With BEEF-vdW, we obtain for a (101) surface slab of BaMgAu (about 12 Å thick (on the ordered crystal's own axes), with Ge for the outermost Au) an electronic DOS in a window of about ±0.2 eV centered on the Fermi energy of 0.701 states/eV per atom.
With HSE06 hybrid DFT, we obtain for the (10-10) surface of Hf3Ti3Ge2Si (P-62m) (18.1 Å film) an electronic DOS in a window of about ±0.2 eV centered on the Fermi energy of 0.476 states/eV per atom.
Calculations on a (010) film of Ga2PSb (about 7 Å thick ({11-20} on the underlying hexagonal axes), with Al for the outermost Ga) with DFT-LDA (remark: doubtful) yield an electronic DOS in a window of about ±0.2 eV centered on the Fermi energy of 0.399 states/eV per atom.
Calculations on a nanosheet of NbPtS2Se2 (Pm, monoclinic) (3 layers) with TASK yield an electronic DOS in a window of about ±0.2 eV centered on the Fermi energy of 0.512 states/eV per atom.
Calculations on ScPtSn (P6_3mc, hexagonal) with MGGAC yield an electronic DOS in a window of about ±0.2 eV centered on the Fermi energy of 0.662 states/eV per atom.
Calculations on Ni3Sn-type Ni3In with r2SCAN meta-GGA yield an electronic DOS in a window of about ±0.2 eV centered on the Fermi energy of 0.845 states/eV per atom, a DOS spin polarization near EF of -62.35 % and a largest local magnetic moment (spin contribution) of 0.300 Bohr magnetons.
With v2-sregTM, we obtain for layered perovskite Sr2RuO4(001) (I4/mmm, tetragonal) (12.7 Å film) an electronic DOS in a window of about ±0.2 eV centered on the Fermi energy of 0.525 states/eV per atom.
Calculations on a (001) film of NiPt (about 8 Å thick) with DFT (PBEsol) yield an electronic DOS in a window of about ±0.2 eV centered on the Fermi energy of 1.674 states/eV per atom, a DOS spin polarization near EF of -43.63 % and a largest local magnetic moment (spin contribution) of 0.798 Bohr magnetons.
Calculations on TiAg2 (P6/mmm, hexagonal) with DFT (PBEsol) yield an electronic DOS in a window of about ±0.2 eV centered on the Fermi energy of 0.816 states/eV per atom, a Fermi velocity averaged over the Fermi surface of 3.920 10⁵ m/s, a Hill shear modulus of 43.08 GPa, a polycrystalline Young's modulus (Hill) of 116.5 GPa, an elastic stiffness constant C11 of 216.8 GPa and an elastic stiffness constant C12 of 120.4 GPa.
Calculations on Au2AgZn4(0001) (R-3m, rhombohedral) (13.8 Å film) with r²SCAN+SOC yield an electronic DOS in a window of about ±0.2 eV centered on the Fermi energy of 0.272 states/eV per atom.
With HSE06 hybrid DFT, we obtain for Th2Pd2In (P4/mbm, tetragonal) an electronic DOS in a window of about ±0.2 eV centered on the Fermi energy of 0.601 states/eV per atom.
Calculations on TiCrIrZn(110) (F-43m, cubic) (10.7 Å film) with DFT-LDA yield an electronic DOS in a window of about ±0.2 eV centered on the Fermi energy of 0.717 states/eV per atom, a DOS spin polarization near EF of -19.45 % and a largest local magnetic moment (spin contribution) of 2.963 Bohr magnetons.
Calculations on AuCuIn(110) (I4mm, tetragonal) (9.6 Å film) with SCAN (remark: doubtful) yield an electronic DOS in a window of about ±0.2 eV centered on the Fermi energy of 0.296 states/eV per atom.
With DFT (PBEsol), we obtain for V8Mo(100) (I4/mmm, tetragonal) (17.9 Å film) an electronic DOS in a window of about ±0.2 eV centered on the Fermi energy of 1.308 states/eV per atom.
With r2SCAN meta-GGA, we obtain for WRh4Pt4(001) (I4/mmm, tetragonal) (3.9 Å film) (remark: doubtful) an electronic DOS in a window of about ±0.2 eV centered on the Fermi energy of 0.922 states/eV per atom.
Calculations on Ir3Pt (R-3m, rhombohedral) with r2SCAN meta-GGA yield an electronic DOS in a window of about ±0.2 eV centered on the Fermi energy of 1.026 states/eV per atom and a Fermi velocity averaged over the Fermi surface of 5.488 10⁵ m/s.
Calculations on the (101) surface of LaTiSb2 (P4/nmm) (11.9 Å film) with HSEsol yield an electronic DOS in a window of about ±0.2 eV centered on the Fermi energy of 0.670 states/eV per atom.
Calculations on PtCu4(101) (I4/mmm, tetragonal) (10.8 Å film) with r²SCAN+SOC yield an electronic DOS in a window of about ±0.2 eV centered on the Fermi energy of 0.397 states/eV per atom.
With HSE06 hybrid DFT, we obtain for LaSc5Al4(110) (P4/mmm, tetragonal) (9.5 Å film) an electronic DOS in a window of about ±0.2 eV centered on the Fermi energy of 0.582 states/eV per atom.
Calculations on Pd8SbSe2(110) (C2/m, monoclinic) (7.7 Å film) with r2SCAN meta-GGA yield an electronic DOS in a window of about ±0.2 eV centered on the Fermi energy of 0.526 states/eV per atom.
Calculations on a (001) surface slab of Sc2ZrN3 (about 10 Å thick ({110} on the underlying cubic axes), with In for the outermost Sc) with DFT (PBEsol) yield an electronic DOS in a window of about ±0.2 eV centered on the Fermi energy of 0.245 states/eV per atom.
With r²SCAN+SOC, we obtain for Y2ZrP3(100) (I4/mmm, tetragonal) (3.9 Å film) an electronic DOS in a window of about ±0.2 eV centered on the Fermi energy of 0.290 states/eV per atom.
With r²SCAN+SOC, we obtain for WPt2 (Immm) an electronic DOS in a window of about ±0.2 eV centered on the Fermi energy of 0.533 states/eV per atom and a Fermi velocity averaged over the Fermi surface of 5.544 10⁵ m/s.
With r2SCAN meta-GGA, we obtain for Hf2Mn3Ga(10-10) (P6_3/mmc, hexagonal) (8.5 Å film) an electronic DOS in a window of about ±0.2 eV centered on the Fermi energy of 0.784 states/eV per atom, a DOS spin polarization near EF of -32.14 % and a largest local magnetic moment (spin contribution) of 4.019 Bohr magnetons.